First-principles data

La7CuBr12 (space group R-3)
functional: r2SCAN+rVV10
incompressibility: 21 GPa

Hf2Sn (space group I4/mcm)
functional: r²SCAN
incompressibility: 122 GPa

bismuth cobaltate (space group Pnma)
functional: r2SCAN+U
incompressibility: 164 GPa

Mg14FeSnSi8O32 (space group P-1)
functional: r2SCAN+U
incompressibility: 128 GPa

Ruddlesden-Popper Sr2HfO4 (space group I4/mmm)
functional: r2SCAN+rVV10
incompressibility: 137 GPa

Ba3Rh(CN)3 (space group P63/m)
functional: r²SCAN
incompressibility: 52 GPa

TaMoTe4 (space group Pmn21)
functional: r2SCAN+rVV10
incompressibility: 48 GPa

CdSnGeAsP (space group P1)
functional: r2SCAN+rVV10
incompressibility: 62 GPa

antiperovskite Sc3InC (space group Pm-3m)
functional: r2SCAN+rVV10
incompressibility: 106 GPa

strontium orthoarsenate (space group R-3m)
functional: r²SCAN
incompressibility: 92 GPa

Lu2MgS4 (space group Fd-3m)
functional: r2SCAN+rVV10
incompressibility: 73 GPa

LiHf4N5 (space group I4/m)
functional: r2SCAN+rVV10
incompressibility: 250 GPa

Ag6Mo10O33 (space group P-1)
functional: r²SCAN
incompressibility: 63 GPa

Rb3TlAu6Se5 (space group P31m)
functional: r2SCAN+rVV10
incompressibility: 17 GPa

La2MnSb4 (space group P-4m2)
functional: r²SCAN
incompressibility: 57 GPa

Ta6C5 (space group C2/m)
functional: r²SCAN
incompressibility: 286 GPa

ThSnN (space group P4/nmm)
functional: r²SCAN
incompressibility: 77 GPa

Nb2Be3Al (space group P63/mmc)
functional: r²SCAN
incompressibility: 160 GPa

Li4Mn3Ti5O16 (space group P21)
functional: r2SCAN+U
incompressibility: 122 GPa

Cs2Mg3SnP4 (space group Cm)
functional: r²SCAN
incompressibility: 37 GPa

Sc5CO5 (space group C2/m)
functional: r²SCAN
incompressibility: 171 GPa

PdHf14ZrO32 (space group P1)
functional: r²SCAN
incompressibility: 217 GPa

Er2CuGa3 (space group P3m1)
functional: r²SCAN
incompressibility: 88 GPa

MgBe2Te3 (space group Cmc21)
functional: r2SCAN+rVV10
incompressibility: 52 GPa

K2HgO2 (space group I4/mmm)
functional: r²SCAN
incompressibility: 34 GPa

Cs2AgNbS4 (space group Fddd)
functional: r²SCAN
incompressibility: 16 GPa

Bi3AsSe3 (space group P21/m)
functional: r2SCAN+rVV10
incompressibility: 30 GPa

Lu4GeSe3 (space group I4/mmm)
functional: r²SCAN
incompressibility: 85 GPa

Tl3SbO7 (space group Cmcm)
functional: r²SCAN
incompressibility: 147 GPa

CoRh18Zn10B8 (space group P4/mbm)
functional: r²SCAN
incompressibility: 217 GPa

Sn(PO4)F (space group C2/c)
functional: r²SCAN
incompressibility: 71 GPa

CaCo3V4O12 (space group P1)
functional: r2SCAN+U
incompressibility: 211 GPa